Simulation summary

When the reaction NH3(g) → N(surface) + 3/2 H2(g) on Si(100) slab with N surface coverage of 1.7 atoms per square nanometre, built from the bare p(2×2) surface with buckled dimers (lateral cell area of 1.18 nm²) is calculated with RPBE//r2SCAN+rVV10 (remark: r2SCAN+rVV10 missed its lab check on metals; a rebuilt layer, which a real surface needn't reach), the mean reaction energy (from zero up to this coverage) is 0.11 eV.